Q: What does DFT-r2SCAN give for Ru substituting for Si at the coincidence interface of tetragonal WSi2(110) with Ti-terminated TiN(111) (most stable site, one solute atom per 0.71 nm², matched at 4:9 surface cells, rotated by 0.2°, TiN strained by 1.2% and 0.4%) (remark: an idealized interface, with no sites tried inside the TiN)?
A: The Ru solute Voronoi volume is 14.5 Å³.